r2SCAN gives HfZrCGe (space group P-6m2) a volume of 16.2 Å³ per atom.
r2SCAN gives tetragonal ordered Sn<sub>0.375</sub>Ge<sub>0.625</sub> (space group P-4m2) (+0.75% isotropic strain within the (110) plane) a density of states within about 0.2 eV of the Fermi level of 0.031 states/eV per atom, an energy relative to the unstrained cell of 0.950 meV/atom and a mean in-plane stress, positive in tension of 0.744 GPa.
HSE06+D3(BJ) gives Pd3TeS3Se2 (space group P3m1) a volume of 17.8 Å³ per atom.
PET-MAD-S 1.6 (machine-learned potential) gives PbZn4Se3Te2 (space group R3m) (on the lattice of CdZn4Se3Te2) (remark: without LO-TO splitting) a highest zone-center phonon of 236 cm⁻¹.
HSE06 gives orthorhombic CdMg<sub>2</sub>STe<sub>2</sub> (space group C222) a calculated band gap of 1.41 eV.
r2SCAN+D3(BJ)-ATM predicts that AlGaSe5 (space group I-4) (at 2 GPa) has a lowest optical phonon at the zone centre (negative if imaginary) of 94.28 cm⁻¹, a mean electronic relative permittivity of 9.725, a long-wavelength refractive index (mean over directions) of 3.119 and a birefringence (extraordinary less ordinary index) of -0.731.
optB88-vdW gives tetragonal Au<sub>2</sub>AgNiIn<sub>2</sub> (space group P-4m2) a density of states within about 0.2 eV of the Fermi level of 0.511 states/eV per atom.
PBEsol+D3 gives wurtz-stannite Ag<sub>2</sub>ZnSiS<sub>4</sub> (-1% isotropic strain within the (001) plane) a volume of 19.3 Å³ per atom.
r2SCAN+SOC gives orthorhombic YScPdCu (space group Amm2) a formation energy of -0.57 eV per atom.
PBEsol predicts that rhombohedral Co<sub>3</sub>PtSi<sub>4</sub> (space group R3) has an elastic constant C33 of 380.3 GPa, an elastic constant C44 of 82.24 GPa, a Poisson's ratio (Hill average) of 0.334, a longitudinal speed of sound in a polycrystal of 6.315 km/s, a transverse speed of sound in a polycrystal of 3.155 km/s and an elastic Debye temperature of 467.4 K.
MACE-MPA-0 (machine-learned potential) predicts that V2TaSn (space group Cmcm) has a bulk modulus of 160 GPa.
PBEsol predicts that orthorhombic SrAgZnAl<sub>2</sub> (space group Imm2) has a lowest optical phonon at the zone centre (negative if imaginary) of 72.24 cm⁻¹, an electron-phonon coupling constant λ of 0.499 and an electrons' mean free path at 300 K of 6.602 nm.
mTASK gives trigonal ordered Cs<sub>0.5</sub>K<sub>0.5</sub>ZnP (space group P-3m1) a hole mass (harmonic mean over directions) of 0.266 m_e.
PET-OMAD-S (machine-learned potential) predicts that hexagonal Ba<sub>2</sub>CuZnGe<sub>2</sub> (space group P-6m2) has a formation energy of -0.42 eV per atom.
HSE06 gives trigonal GaAl<sub>5</sub>NAs<sub>5</sub> (space group P3m1) a calculated band gap of 0.56 eV.
HSE06 predicts that orthorhombic Ti<sub>2</sub>Cr (space group Cmcm) (-1% isotropic strain within the (001) plane) has a density of states within about 0.2 eV of the Fermi level of 0.835 states/eV per atom, an energy relative to the unstrained cell of 2.486 meV/atom and a mean in-plane stress, positive in tension of -2.721 GPa.
PBEsol gives manganese aluminum boride MAB phase (space group Cmmm) (+1% isotropic strain within the (001) plane) a magnetic moment of 0.15 μB per atom.
PBEsol gives BeAg2SiTe4 (space group I-4) a lowest optical phonon at the zone centre (negative if imaginary) of 31.84 cm⁻¹.
BEEF-vdW gives Ga5As4Sb (space group R3m) a lowest optical phonon at the zone centre (negative if imaginary) of 26.93 cm⁻¹.
r2SCAN gives monoclinic ordered Sn<sub>0.25</sub>Si<sub>0.75</sub> (space group Cm) a calculated band gap of 0.51 eV.
PBEsol gives tetragonal ScTaO<sub>4</sub> (scandium tantalate) (space group I-4m2) a hole mass (harmonic mean over directions) of 1.746 m_e, a shear modulus (Hill average) of 55.58 GPa, a Young's modulus (Hill average) of 150.9 GPa, a Poisson's ratio (Hill average) of 0.358 and a longitudinal speed of sound in a polycrystal of 6.392 km/s.
r2SCAN+SOC gives Ti3Pt5 (space group P4/mmm) (remark: doubtful: it includes the strain energy of another functional's geometry) a formation energy of -0.95 eV per atom.
r2SCAN gives hexagonal ZrNbAlC (space group P-6m2) a resistivity from phonons at 300 K (in the basal plane) of 34.05 μΩ cm, a resistivity from phonons at 300 K (along c) of 60.05 μΩ cm, an electron-phonon coupling constant λ of 0.385 and an electrons' mean free path at 300 K of 6.116 nm.
PBEsol gives TaV4CN4 (space group P3m1) a phonon-limited resistivity at 300 K of 31.6 μΩ cm.